DFT results

* gaseous CHF3, name: trifluoromethane: CCSD(T)//ωB97X-D3(BJ) (remark: not checked against measurements; the ion is at best metastable) adiabatic electron affinity (the anion is in loosely held pieces) -0.96 eV, anion vertical detachment energy (the anion is in loosely held pieces) 3.36 eV
* hexagonal Ru (P6<sub>3</sub>/mmc, No. 194), under a constant hydrostatic pressure of 4 GPa, in shear on (0001) along [1-100], other stresses relaxed, stress and strain counted from the hydrostatic state: RPBE (remark: not checked against measurements) ideal shear strength (first peak of the true stress) 16.6 GPa, engineering shear strain at the peak stress 12.2 %
* WF6 adsorbed on amorphous HfO2 with 6.7 F per nm², coverage 0.84 per nm², intact: ωB97M-V//r2SCAN+rVV10 (remark: not checked against measurements; one small patch, and a learned potential made the glass; the surface is metastable, as it has a lower form; a bond of the surface opens) adsorption energy (negative if bound) -1.71 eV
* α-quartz SiO2 (P3221), vacancy of Si next to interstitial H, charge -1, C1 symmetry, local vibrational mode: the 3rd highest of 3, mainly a stretch of O-O, in a phonon gap: RPBE at r2SCAN's lattice (remark: its lab check passed, but had no case like this; may depend on the cell's size and k-points) harmonic wavenumber 898 cm-1
* isolated P⁰–Fe⁰ atom pair, lowest electronic state found, relative to the separate atoms: scalar-relativistic LDA (remark: not checked against measurements) interaction energy (1.8 Å apart) -3.500 eV, interaction energy (2 Å apart) -3.780 eV
* bulk α-PbO2-type (Pbcn) TiO2: one-shot HSE06 on r2SCAN+rVV10 orbitals and geometries (remark: not checked against measurements; these methods wrongly put other TiO2 phases below rutile) energy relative to the bulk rutile (P42/mnm) phase -8.7 meV per cation
* O-covered Ir(111) (0.25 ML, fcc sites, 2×2), C atom (bonded to O and Co, and to O of the surface) of intact adsorbed CoCp(CO)2, coverage 0.98 per nm²: r2SCAN on r2SCAN+rVV10 geometries (remark: partly dissociated, with a bond stretched by over 18%; at best metastable, as a reacted form is lower; a bond of the surface opens) Bader charge of C (ground state) 1.55 e, Bader charge of C (with the core hole, counting its charge) 0.55 e, adsorbate's gain of Bader electrons with the core hole (which overstates the charge transfer) 1.31
* gas-phase reaction WF6 + Si(OOH)(OSiH3)3 → W(OOSi(OSiH3)3)F5 + HF, second reactant: a molecular model of a hydroperoxide; surface modeled: silica: PW6B95-D3(BJ)//ωB97X-D3(BJ) (remark: not checked against measurements) reaction enthalpy at 298 K 18.0 kJ/mol
* gaseous GaPhCl2, name: dichloro(phenyl)gallium: ωB97M-V//ωB97X-D3(BJ) change in the cation's energy on relaxing from the neutral's geometry -0.22 eV, change in the anion's energy on relaxing from the neutral's geometry -1.02 eV
* NF3 adsorbed on Si(100)-(2×1), with one H on each dimer atom, coverage 0.85 per nm², intact: r2SCAN+rVV10 (remark: not checked against measurements; at best metastable, as a reacted form is lower in r2SCAN+rVV10) adsorption energy (negative if bound) -0.17 eV
* monoclinic Al<sub>3</sub>YN<sub>4</sub> (Cm, No. 8), B substituting for Y, an ordered alloy: r2SCAN Bader charge of the B atom (defect charge +2) 2.17 e, Bader charge of the B atom (defect charge 0) 2.23 e
* cubic PtLi<sub>2</sub>Sb (F-43m, No. 216), r2SCAN structure: r2SCAN + Boltzmann transport with a constant mean free path (remark: this method missed its lab check) apparent carrier density from the size of the mean Hall coefficient at 295 K 2.45 ×10²² cm⁻³, Hall mobility at 295 K per nm of mean free path 2.19 cm²/(V s)
* aqueous equilibrium [SiO(OH)3]⁻ + C6H5NO2 ⇌ [Si(C6H4NO2)(OH)4]⁻, ligand, in any protonation state: picolinate: LC-ωPBE-D3(BJ)/SMD//B3LYP-D4 with no outer waters (remark: not checked against measurements, and ωB97M-V/SMD's mean absolute error on binding constants is 8.1 log units) log10 of the equilibrium constant at 25 °C -2.1
* Cl at the coherent Rh(111)/Ru(0001) interface, most stable site, one solute atom per 0.75 nm², matched at 1:1 surface cells, rotated by 0°, Ru strained by -0.6% and -0.6%: r2SCAN (remark: an idealized interface, with no sites tried inside the Ru) shortest Cl-Rh distance from the solute 2.37 Å, Bader charge of the Cl solute -0.42 e, Voronoi volume of the Cl solute 14.4 Å³
* oxygen vacancy with incorporated nitrogen near the interface between amorphous Al<sub>2</sub>O<sub>3</sub> and the amorphous InGaZnO<sub>4</sub> beneath it, 0.4 Å into the amorphous Al2O3 from interface 2: r2SCAN (remark: one site in one model; includes a wider rearrangement of the stack; an unsure charge correction; a lower structure may be missing; not checked against measurements) binding energy (positive if bound) relative to a free N atom (charge +2 before and after) 2.25 eV, binding energy (positive if bound) relative to a free N atom (Fermi level at the VBM of amorphous InGaZnO4) 4.04 eV, binding energy (positive if bound) relative to a free N atom (Fermi level at mid-gap of amorphous InGaZnO4) 2.53 eV, binding energy (positive if bound) relative to a free N atom (Fermi level at the CBM of amorphous InGaZnO4) 3.74 eV
* clean Ge(111)-(2×2) with adatoms, reaction SiHCl3(g) → SiHCl2* + Cl* (dissociative adsorption; SiHCl2 goes to the Ge adatom and Cl to the Ge rest atom) at an adatom and the nearest rest atom (bare Ge and bare Ge), 1.66 nm² cell: r2SCAN+rVV10 length of the new Si-Ge bond in the product 2.39 Å, length of the new Cl-Ge bond in the product 2.20 Å
* gaseous WF5⁻, triplet, anion of: tungsten pentafluoride: ωB97X-D3(BJ) Hirshfeld charge on the W atom 0.54 e, least positive Hirshfeld charge on one F atom -0.32 e, most positive Hirshfeld charge on one F atom -0.28 e, Hirshfeld spin population on the W atom 1.67, lowest Hirshfeld spin population on one F atom 0.02, highest Hirshfeld spin population on one F atom 0.07
* F in place of one Ti atom 1.0 Å below the Si-terminated C54-TiSi2(111) surface, axes a < b < c, F relaxes off the site: r2SCAN+rVV10 on rescaled rev-vdW-DF2 geometries (remark: the same calculation in rev-vdW-DF2 missed its lab check on pure metals; the clean surface is partly reconstructed) substitution energy (F taken from gaseous HF minus ½ H2, Ti returned to solid Ti) 1.40 eV, segregation energy (from the like site 4.7 Å deep, negative if this site is favored) -3.16 eV
* loss of one H atom from adsorbed CHC(O)CC(C)O to the Mo(321) surface, leaving CC(O)CC(C)O* and H*: rev-vdW-DF2 (remark: not checked against measurements) reaction energy (each species adsorbed separately) 0.08 eV
* the Si adatom on Si/V-terminated C40 VSi2(0001), ideal cut: PBEsol (remark: the same calculation in r2SCAN missed its lab check on pure metals' adatoms; uses lower magnetic states in which it wasn't relaxed; this ideal face wouldn't be stable in equilibrium; the path runs obliquely to this direction) migration barrier (along the slower of two perpendicular surface axes) 0.63 eV, activation energy of diffusion, formation plus migration (along the slower of two perpendicular surface axes, stoichiometric crystal at 300 °C) 0.91 eV, migration barrier (along the faster of two perpendicular surface axes) 0.63 eV, activation energy of diffusion, formation plus migration (along the faster of two perpendicular surface axes, stoichiometric crystal at 300 °C) 0.91 eV
* the gas-phase dissociative electron attachment e⁻ + RuBr2(CO)4 → RuBr(CO)4⁻ + Br: r2SCAN-D4//ωB97X-D3(BJ) (remark: not checked against measurements) thermochemical threshold energy at 0 K -0.29 eV
* a-BN with sp² hybridization, one Cl2 molecule, at one cell's lowest site, centred 2.63 Å from the nearest atom of the undisturbed glass, closest contact Cl to N 2.25 Å: PBE0-D3(BJ) on r2SCAN+rVV10 geometries (remark: not checked against measurements; the glass is a bond-switching model; for the intact gas, which may also react with the glass) solution energy (from the free gas, negative if bound) 0.28 eV
* 180° ferroelectric domain wall lying in the (10-10) plane of wurtzite Al<sub>0.750</sub>Lu<sub>0.250</sub>N, the zigzag inversion boundary IDB*, one random arrangement of 216 sites: r2SCAN+rVV10 mean bond length of Al (inside a domain) 1.915 Å, mean bond length of Lu (inside a domain) 2.176 Å, mean bond length of Al (at the wall) 1.906 Å, mean bond length of Lu (at the wall) 2.202 Å
* β-Si3N4 (P63/m), Y on Si's site, charge -1: HSE06 (partly with r2SCAN force constants) + T-matrix (remark: not checked against measurements; the defect's scattering is probably a little low; a weak resonance can come from the cell's size; this method makes the pure crystal's conductivity far too high) resonant phonon-scattering frequency 2.7 THz